- the aqueous cleavage of the Sb-O bond of Sb(OH)2-OSb(OH)2 (a cluster model of the native oxide of a III-V compound of Sb) by HF, 3 further explicit waters, etchant at 1 mol/L, associative path: LC-ωPBE-D3(BJ)/SMD//B3LYP-D4 (remark: this method missed its lab check) maximum Gibbs energy rise from the reactants or any on- or off-path minimum to a later transition state at 25 °C 40.6 kJ/mol, log10(k_Eyring/s⁻¹) per bond at 25 °C with 1 mol/L etchant 5.7
- pseudomorphic Ru/Rh(110), 2 monolayers: r²SCAN+rVV10 (remark: the slab's magnetism may be an artefact) E_vac − EF 4.51 eV, minimum interatomic distance between the first monolayer and substrate Rh 2.71 angstrom, QTAIM (Bader) charge per atom of the first layer 0.09 e, magnitude of the Hirshfeld spin population N↑ − N↓ per atom in the top layer 0.01 Bohr magnetons, surface d-band center vs. EF, top layer -1.53 eV
- gas-phase reaction Ru(acac)2(CO)2 + H2 → RuH(acac)(CO)2 + Hacac, acac: acetylacetonato: r²SCAN-D4//PBE0-D3(BJ) (remark: not checked against measurements) ΔH(298 K) of reaction 65.7 kJ/mol
- amorphous SiO2 with 4.1×10¹⁴ OH/cm², reaction O-[C4H12NSi]* + MoO2Cl2 → O-MoOCl2(O[C4H12NSi])* at a full inhibitor layer of bis(dimethylamino)dimethylsilane (bound by SiMe2(NMe2)2 + H* → SiC4H12N* + C2H7N; 2.1 per nm²), less one molecule per cell,, 1.45 nm² supercell: optB88-vdW//r²SCAN+rVV10 (remark: not checked against measurements; from a constrained structure, not a true saddle; one patch of a glass that a learned potential made; the reference layer relaxed to a lower form; the slab has a lower form) transition-state energy relative to the separated reactants 0.85 eV, activation barrier relative to the adsorbed state 1.55 eV